AgAu3Pd4 (R-3m, no. 166) | r2SCAN+rVV10 (remark: doubtful: it includes the strain energy of another functional's geometry) | ΔH_mix relative to PdAg (R-3m) and PdAu (R-3m): -14.18 meV atom⁻¹